monoclinic Fe2Zr2CSi2 (C2/m) | PET-OMat-S (machine-learned potential) | bulk modulus: 180 GPa
monoclinic Ca3Pt7Al2 (C2/m), neutral vacancy on the Ca sublattice (VCa) (16-fold site), pure-element reservoirs, 36-atom supercell | BLYP (remark: doubtful: it includes the strain energy of another functional's geometry) | defect formation energy: 1.74 eV
trigonal MgCuAs (P3m1), (11-20) surface, film 8.2 angstroms in thickness | AM05 | ionization potential: 4.20 eV
hexagonal NpIrSn (P-62m), (10-10) surface, film 12.6 angstroms in thickness | optPBE-vdW | net moment: 1.14 μB per atom
trigonal Ru2CoAl3 (P-3m1), (10-10) surface, film 10.8 angstroms in thickness | HSE06 (remark: doubtful: it includes the strain energy of another functional's geometry) | surface energy: 3.00 J/m²
rhombohedral Mg3Au2Ag2 (R-3m), (11-20) surface, film 9.2 angstroms in thickness | r2SCAN | mean distance to the nearest neighbour: 2.751 Å | distance between the film's outermost nuclei: 7.051 Å | shortest distance between two atoms: 2.672 Å
orthorhombic TiW5AlCu (Pmm2) | optB88-vdW | density of states within about 0.4 eV of the Fermi level: 0.896 states/eV per atom
VCuAl (P4/nmm), W substituting for V, 1 in 8 | LDA (remark: doubtful: it includes the strain energy of another functional's geometry) | substitution energy: 0.27 eV
orthorhombic MnAu2Sn6 (Immm), (001) surface, film 21.4 angstroms in thickness | optB88-vdW | net moment: 0.27 μB per atom
B20 FeSi, Cu substitutional on Si (CuSi), 1 of 16 replaced | optB88-vdW (remark: doubtful: it includes the strain energy of another functional's geometry) | substitution energy: 2.04 eV
In3Al2P3Sb2 (Cm) | HSE06 | volume: 26.7 Å³ per atom
Cu3Au-type TiPt3, Nb substitutional on Ti (NbTi), 1 of 8 replaced | r2SCAN | density of states within about 0.4 eV of the Fermi level: 0.827 states/eV per atom